* Li5AlS4 (P21/m): r2SCANh magnetization M 0.00 Bohr magnetons per atom
* Cs5Co2O7 (Cmcm): r2SCAN+U magnetization M 0.00 Bohr magnetons per atom
* MnNi2Zn2 (R-3m): r2SCAN magnetization M 0.91 Bohr magnetons per atom
* EuMgPd2 (Fm-3m): PBE magnetization M 0.00 Bohr magnetons per atom
* Ra2LaBiO6 (R3): r2SCANh magnetization M 0.00 Bohr magnetons per atom
* Bi2Ge2Te2Se3 (P-3m1): r2SCAN+D4 magnetization M 0.00 Bohr magnetons per atom
* NaSr2RhO6 (P21): r2SCAN magnetization M 0.00 Bohr magnetons per atom
* LaSn2 (P6/mmm): PBE magnetization M 0.00 Bohr magnetons per atom